Computed values

[r2SCAN+rVV10 with HSE06 band edges] tetragonal BaCu₂O₂(100) covered by hexagonal cadmium(0001) (remark: this method failed a lab check: a barrier's change between two metals on one substrate): electron injection barrier = 1.18 eV, hole injection barrier = 1.40 eV
[HSE06 + spin-orbit coupling] Hg₀.₂₅Cd₀.₆₈₇₅Mg₀.₀₆₂₅Te/InₓAl₁₋ₓSb (x = 0.75) heterostructure, strained to InSb (110): ΔE_v (Hg₀.₂₅Cd₀.₆₈₇₅Mg₀.₀₆₂₅Te relative to In₀.₇₅Al₀.₂₅Sb) = -0.502 eV, computed energy gap of Hg₀.₂₅Cd₀.₆₈₇₅Mg₀.₀₆₂₅Te = 0.887 eV, computed energy gap of In₀.₇₅Al₀.₂₅Sb = 0.326 eV